Simulation summary

[r²SCAN] Zr3MoAl8 (R3m, #160): volume-normalised absorption cross-section of a small spherical particle in water over 400–700 nm = 11 μm²/μm³, volume-normalised absorption cross-section of a small spherical particle in water over 700–1350 nm = 5.0 μm²/μm³